First-principles data

* NaCl-type ThC: r2SCAN net spin moment 0.00 Bohr magnetons per atom
* CuNbO4 in P21/m: r2SCAN ΔE_f -1.77 eV atom⁻¹
* KTcAs in P4/nmm, (001) surface: r2SCAN+rVV10 work function 1.99 eV
* triclinic SrTiO2(TeO3) in P-1, #2: r2SCAN net spin moment 0.00 Bohr magnetons per atom
* monoclinic LaRuF7 in P21/c, #14: r2SCAN+rVV10 volume 15.5 Å^3/atom
* TiMoN2 in P63/mmc: the RPA on formation and cohesion (on r2SCAN's orbitals) (remark: from hcp Ti) formation energy E_f at the RPA level -0.91 eV atom⁻¹
* ZrFeRu2B4 in P-6m2: r2SCAN calculated E_gap 0.00 eV
* monoclinic Sr2ZnSiS5 in P21, #4: r2SCAN volume 24.2 Å^3/atom
* orthorhombic NiRhSe4 in Pca21, #29: r2SCAN maximum local magnetic moment 1.07 μB, saturation magnetization 0.00 T, magnitude of the spin polarisation of the Fermi-level density of states 0.00 %, E(lowest non-FM order) − E(FM) -46 meV per magnetic atom
* monoclinic CaNF in C2/m, #12: r2SCAN ρ 3.05 g/cm^3, E_compound − E_competing phases 31 meV per atom, E_coh 5.00 eV atom⁻¹
* orthorhombic Y3MgSn2 in Pmmn, #59: r2SCAN ρ 5.28 g/cm^3, E_compound − E_competing phases 56 meV per atom, E_coh 4.12 eV atom⁻¹, density of states at the Fermi level 0.42 per eV per atom
* orthorhombic Y2Ge3N4 in P2221, #17: r2SCAN net spin moment 0.00 Bohr magnetons per atom